* gaseous Ta(O)Me, name: methyloxotantalum: ωB97M-V//ωB97X-D3(BJ) (remark: spin-contaminated) ΔE_relax (cation, neutral geometry → cation geometry) -0.11 eV, energy of the optimised anion relative to the vertically formed anion -0.07 eV
* the gas-phase dissociative electron attachment e⁻ + CFBr2I → CFBr2⁻ + I: CCSD(T)//ωB97X-D3(BJ) (remark: not checked against measurements) thermochemical threshold E_th(0 K) -0.53 eV
* zinc oxide ZnO, Cᵢ, using elemental reference phases for the atomic chemical potentials: r²SCAN with HSE06 band edges (remark: a lower state may be missing; not checked against measurements) defect formation enthalpy with the Fermi energy at midgap 3.40 eV, equilibrium charge state for a mid-gap Fermi level 2 e
* methylated amorphous SiO2 (a model of SiOCH), with 2.8 Si-CH3 and 1.4 OH per nm², reaction PH2(tBu) → C4H10P* + H* (by P-H scission, with the H going to the surface's O, opening one of the surface's Si-O bonds; PH2(tBu) = (tert-butyl)phosphine), 1.45 nm² cell, gas at 10 Pa: transition-state theory on r²SCAN+rVV10 (remark: this method missed its lab check on sticking probabilities; one patch of a glass that a learned potential made; the product can fall back, so it assumes a further step that takes 1 s; the slab may have a lower form; with estimated vibrations) lg(r_net / s⁻¹) per site, competing pathways excluded, T = 150 °C -34.5, lg(r_net / s⁻¹) per site, competing pathways excluded, T = 250 °C -30.7, lg(r_net / s⁻¹) per site, competing pathways excluded, T = 350 °C -28.0, lg(r_net / s⁻¹) per site, competing pathways excluded, T = 450 °C -26.1